## a-In–Ga–Zn–O with cation ratio In:Ga:Zn = 10:1:1, In atom (bonded to 4 O and 2 H; to 5 O without the defect; 1.88 Å from the defect) at an O vacancy holding two H (charge 0; as two H on metals; the missing O was bonded to 4 In; nearest metals In at 2.1 Å, In at 2.2 Å, In at 2.3 Å, In at 2.3 Å and In at 3.4 Å)
LAK on r2SCAN geometries results
remark: such values missed their lab check, which had only other elements; a learned potential made the glass
quadrupole coupling C_Q of ¹¹⁵In: -132 MHz

## reaction 53/16 Mo3Si(s) + SiH3N(CH3)2(g) → 19/16 Mo5Si3(s) + 1/4 Si3N4(s) + 2 Mo2C(s) + 9/2 H2(g)
optB88-vdW//rev-vdW-DF2 results
remark: not checked against measurements
electronic reaction energy: -1.66 eV
reaction free energy with each gas at 1 bar (200 °C): -4.09 eV
reaction free energy with each gas at 1 bar (300 °C): -4.44 eV
reaction free energy with each gas at 1 bar (400 °C): -4.81 eV